Simulation summary

Ba$_{3}$Al$_{10}$GeO$_{20}$ (space group No. 12)
functional: r²SCAN shifted to the HSE06 gap
refractive index at 589 nm (along b): 1.71
refractive index at 589 nm (at 8° from a): 1.71
refractive index at 589 nm (nearly perpendicular to the ab plane): 1.73

BaTlBi (space group No. 156)
functional: r²SCAN+rVV10 shifted to the HSE06 gap
refractive index at 589 nm (across c): 4.07
refractive index at 589 nm (along c): 3.80

NbVO$_{4}$ (space group No. 13)
functional: r²SCAN+U shifted to the HSE06 gap
refractive index at 589 nm (along b): 2.34
refractive index at 589 nm (at 20° from c): 2.40
refractive index at 589 nm (at 22° from a): 2.50

alpha-BeCl$_{2}$ (space group No. 72)
functional: r²SCAN+rVV10 shifted to the HSE06 gap
refractive index at 589 nm (along a): 1.67
refractive index at 589 nm (along b): 1.67
refractive index at 589 nm (along c): 1.72
measured: BeCl2 (phase not stated): refractive index 1.719 (293 K)

Na$_{2}$CuCrF$_{7}$ (space group No. 62)
functional: r²SCAN+U shifted to the HSE06 gap
refractive index at 589 nm (along a): 1.46
refractive index at 589 nm (along b): 1.49
refractive index at 589 nm (along c): 1.44

AgB$_{3}$O$_{5}$ (space group No. 33)
functional: r²SCAN shifted to the HSE06 gap
refractive index at 589 nm (along a): 1.80
refractive index at 589 nm (along b): 1.80
refractive index at 589 nm (along c): 1.76

RbAgRhF6 (space group P312)
functional: r²SCAN shifted to the HSE06 gap
refractive index at 589 nm (across c): 1.23
refractive index at 589 nm (along c): 1.55

NaCa2SbCl8 (space group P2/m)
functional: r²SCAN+rVV10 shifted to the HSE06 gap
refractive index at 589 nm (at 34° from a): 1.91
refractive index at 589 nm (at 35° from c): 1.92
refractive index at 589 nm (along b): 1.94

Na3Ba2NpSe6 (space group C2/m)
functional: r²SCAN+rVV10 shifted to the HSE06 gap
refractive index at 589 nm (along a): 2.36
refractive index at 589 nm (along b): 2.46
refractive index at 589 nm (perpendicular to the ab plane): 2.50

K$_{2}$PuO$_{2}$Cl$_{4}$ (space group No. 12)
functional: r²SCAN+rVV10 shifted to the HSE06 gap
refractive index at 589 nm (at 22° from c): 1.78
refractive index at 589 nm (at 27° from a): 1.82
refractive index at 589 nm (along b): 1.84

CoN$_{2}$F$_{2}$ (space group No. 164)
functional: r²SCAN+rVV10 shifted to the HSE06 gap
refractive index at 589 nm (across c): 1.44
refractive index at 589 nm (along c): 1.52

MoO(SO$_{4}$) (space group No. 2)
functional: r²SCAN+U shifted to the HSE06 gap
refractive index at 589 nm (at 43° from c): 2.61
refractive index at 589 nm (at 43° from b): 1.85
refractive index at 589 nm (at 37° from a): 1.86

MgFeSi4O10 (space group P4/ncc)
functional: r²SCAN+U shifted to the HSE06 gap
refractive index at 589 nm (across c): 1.63
refractive index at 589 nm (along c): 1.64

Sr4Zr4O11 (space group Pm)
functional: r²SCAN shifted to the HSE06 gap
refractive index at 589 nm (at 19° from c): 1.94
refractive index at 589 nm (at 19° from a): 2.01
refractive index at 589 nm (along b): 2.48

RbSr2Ta3O10 (space group P4/mmm)
functional: r²SCAN shifted to the HSE06 gap
refractive index at 589 nm (across c): 1.96
refractive index at 589 nm (along c): 2.01

BaMn2O4(O2)2 (space group Fddd)
functional: r²SCAN shifted to the HSE06 gap
refractive index at 589 nm (along a): 2.99
refractive index at 589 nm (along b): 2.20
refractive index at 589 nm (along c): 2.25

Y$_{2}$P$_{4}$O$_{13}$ (space group No. 20)
functional: r²SCAN shifted to the HSE06 gap
refractive index at 589 nm (along a): 1.59
refractive index at 589 nm (along b): 1.62
refractive index at 589 nm (along c): 1.63

KCe(NH$_{2}$)$_{4}$ (space group No. 15)
functional: r²SCAN shifted to the HSE06 gap
refractive index at 589 nm (at 50° from a): 1.61
refractive index at 589 nm (at 18° from c): 1.64
refractive index at 589 nm (along b): 1.65

C$_{10}$H$_{16}$N$_{2}$O$_{4}$ (space group No. 14)
functional: r²SCAN+rVV10 shifted to the HSE06 gap
refractive index at 589 nm (at 40° from a): 1.55
refractive index at 589 nm (along b): 1.66
refractive index at 589 nm (at 27° from c): 1.68

Ag2CeTl2Se4 (space group C2/m)
functional: r²SCAN+rVV10 shifted to the HSE06 gap
refractive index at 589 nm (along b): 3.62
refractive index at 589 nm (along c): 3.66
refractive index at 589 nm (perpendicular to the bc plane): 4.09

C$_{3}$H$_{4}$LiN$_{7}$O (space group No. 2)
functional: r²SCAN+rVV10 shifted to the HSE06 gap
refractive index at 589 nm (at 23° from a): 1.48
refractive index at 589 nm (at 13° from b): 1.82
refractive index at 589 nm (nearly perpendicular to the ab plane): 1.92

Ca$_{2}$SnSe$_{3}$ (space group No. 71)
functional: r²SCAN+rVV10 shifted to the HSE06 gap
refractive index at 589 nm (along a): 3.00
refractive index at 589 nm (along b): 3.58
refractive index at 589 nm (along c): 3.02

Sr6Bi3Sb (space group P21/c)
functional: r²SCAN shifted to the HSE06 gap + spin-orbit coupling
refractive index at 589 nm (along b): 3.26
refractive index at 589 nm (perpendicular to the bc plane): 3.46
refractive index at 589 nm (along c): 3.57

Na$_{3}$BiSiO$_{4}$(CO$_{3}$) (space group No. 11)
functional: r²SCAN shifted to the HSE06 gap
refractive index at 589 nm (along b): 1.77
refractive index at 589 nm (at 22° from a): 1.78
refractive index at 589 nm (at 20° from c): 1.81